Computed values

compound  space group  method  remark  ΔH_mix relative to GaAlAs2 (Pmn21) and GaAlP2 (Pmn21) [meV per atom]
Ga2Al2As3P  Pm  SCAN  doubtful: it includes the strain energy of another functional's geometry  -0.138